Calculated properties

When Al4Ga2O9 [P-3c1, trigonal] (temperature: 300) is calculated with PET-OMAD, anharmonic (SCPH), static frequency at 300 K, on a structure that the potential relaxed and DFT didn't, the lowest static optical phonon frequency at Γ (SCPH, ML potential, 300 K) is 112 cm^-1.